DFT results

Formula, Space group, System, Theory, ¹⁷O hyperfine coupling (A_xx + A_yy + A_zz)/3 [MHz], ¹⁷O axial hyperfine parameter b with A∥ = a + 2b [MHz], Nuclear quadrupole coupling constant of ¹⁷O [MHz], Voronoi spin population of the atom [electrons]
monoclinic HfO2, P21/c, "interstitial Ru, charge +3, spin 1/2, about Ci symmetry, nucleus: O with 1 Ru at 1.98 Å and 3 Hf at 2.19 to 2.22 Å, 1.98 Å from the atom with the most spin, mean of 2 alike", DD-PBE0 on HSE06 geometries, -4.83, -11.3, -3.80, 0.065